DFT results

| formula | space group | system | method | remark | result |
|---|---|---|---|---|---|
| tetragonal NbAl$_3$ (niobium trialuminide) | I4/mmm | vacancy-mediated migration of Y, Al-substitutional, in a pair with V_Al, rich limits at Δμ$_i$ = 0 or zero vacancy formation energy, whichever is reached first, without other compounds | r²SCAN | this method missed its lab check; diffusion in real samples may be far faster | activation energy of diffusion with equilibrium vacancies (Nb-rich) 3.27 eV; activation energy of diffusion with equilibrium vacancies (Al-rich) 3.91 eV |
| hexagonal MoP (molybdenum monophosphide) | P$\bar{6}$m2 | vacancy-mediated migration of Os, Mo-substitutional, in a pair with V_Mo, rich limits at Δμ$_i$ = 0 or zero vacancy formation energy, whichever is reached first, without other compounds | optB86b-vdW on r2SCAN geometries | the same calculation in r2SCAN missed its lab check; a structure wasn't relaxed in its final electronic state; diffusion in real samples may be far faster | activation energy of diffusion with equilibrium vacancies (Mo-rich) 5.99 eV; activation energy of diffusion with equilibrium vacancies (P-rich) 4.62 eV |
| Ti2CN | I41/amd | Bi migration by the vacancy mechanism, an ordered alloy, on Ti's site, paired with a vacancy of Ti | PBEsol on r2SCAN geometries | the same calculation in r2SCAN missed its lab check; diffusion in real samples may be far faster | activation energy of diffusion with equilibrium vacancies (against bulk Ti) 9.97 eV |
| trigonal W$_2$C (tungsten semicarbide) | P$\bar{3}$1m | vacancy-mediated migration of Be, W-substitutional, in a pair with V_W, rich limits at Δμ$_i$ = 0 or zero vacancy formation energy, whichever is reached first, without other compounds | RPBE on r2SCAN geometries | the same calculation in r2SCAN missed its lab check; diffusion in real samples may be far faster | activation energy of diffusion with equilibrium vacancies (W-rich) 3.69 eV; activation energy of diffusion with equilibrium vacancies (C-rich) 3.64 eV |
| cubic RuTi | Pm$\bar{3}$m | vacancy-mediated migration of Zn, Ti-substitutional, in a pair with V_Ti, rich limits at Δμ$_i$ = 0 or zero vacancy formation energy, whichever is reached first, without other compounds | RPBE on r2SCAN geometries | the same calculation in r2SCAN missed its lab check; may not be converged with the cell's size; an upper bound; diffusion in real samples may be far faster | activation energy of diffusion with equilibrium vacancies (Ru-rich) 4.65 eV; activation energy of diffusion with equilibrium vacancies (Ti-rich) 6.13 eV |
| PtAl2 | Fm-3m | Na migration by the vacancy mechanism, on Al's site, paired with a vacancy of Al, rich limits set by the pure elements or spontaneous vacancies, ignoring other compounds | optB86b-vdW on r2SCAN geometries | the same calculation in r2SCAN missed its lab check; diffusion in real samples may be far faster | activation energy of diffusion with equilibrium vacancies (Pt-rich) 1.61 eV; activation energy of diffusion with equilibrium vacancies (Al-rich) 2.93 eV |